ReFeO3F2 (#63)
functional: PBE+U
unit cell dimension a: 3.748 Å
b lattice parameter: 10.23 Å
cell length c: 9.846 Å

Sn2Au3Ni3 (#166)
functional: DFT (PBEsol)
unit cell dimension a: 4.311 Å
cell length c: 23.61 Å
density ρ: 13.16 g/cm^3
nearest-neighbor distance averaged over all atoms: 2.581 Å
shortest Sn–X distance (X in the first shell): 2.490 Å
longest Sn–neighbour distance in the first coordination sphere: 2.867 Å

TiMg2GeO6 (#146), (0001) in-plane biaxial strain of +3.6%
functional: DFT (PBEsol)
unit cell dimension a: 5.197 Å
cell length c: 13.46 Å
density ρ: 4.196 g/cm^3
nearest-neighbor distance averaged over all atoms: 1.938 Å
shortest Ge–X distance (X in the first shell): 1.886 Å
longest Ge–neighbour distance in the first coordination sphere: 2.017 Å

Lu2La2Ge3 (#187), pressurized to 1.5 GPa
functional: DFT (PBE)
unit cell dimension a: 4.621 Å
cell length c: 11.68 Å
density ρ: 6.503 g/cm^3
nearest-neighbor distance averaged over all atoms: 2.847 Å
mean distance between the Ge site and its first-shell neighbors: 2.798 Å